Simulation summary

* SrRh₂GeAs (space group I4mm, No. 107): r2SCAN calculated Eg 0.00 eV